{"formula": "CaCd2As2", "sg": "P-3m1, no. 164", "xc": "r2SCAN meta-GGA", "theoretical minimum direct energy gap [eV]": 0.750}